According to r2SCAN meta-GGA, Sr2CuIrO6 (#87) has an absolute value of the spin moment μ_S at the Cu site (SOC included) of 0.61 μB and an absolute value of the spin moment μ_S at the Ir site (SOC included) of 1.03 μB.

According to r2SCAN+U+rVV10, CdCl2-type CoCl2 (R-3m) has a principal EFG component V_zz at the Co site of 9.12 ×10²¹ V/m², an electric field gradient asymmetry η at the cobalt nucleus of 0.00, an absolute value of eQV_zz/h at the cobalt nucleus of 92.6 MHz, a highest pure quadrupole resonance frequency of cobalt of 19.8 MHz, a principal EFG component V_zz at the Cl site of -2.33 ×10²¹ V/m² and an electric field gradient asymmetry η at the chlorine nucleus of 0.00.

At the r2SCAN meta-GGA level, Mg4Cu2In3 (#12) shows a Fermi-level DOS projected onto Cu 3d orbitals (per eV per Cu atom) of 0.068, a Fermi-level DOS projected onto In 5s orbitals (per eV per In atom) of 0.072 and a Fermi-level DOS projected onto In 5p orbitals (per eV per In atom) of 0.46.

At the r2SCAN meta-GGA level, Ti3Ni2Pd (#123) shows an average interband ε₂ between 800 and 2500 nm of 48.